Computed values

Compound  Symmetry  Functional  Bulk elastic modulus [GPa]
BiSb₃Se₂Te₄  Cm  PET-MAD-S 1.6+D3(BJ) (machine-learned potential)  28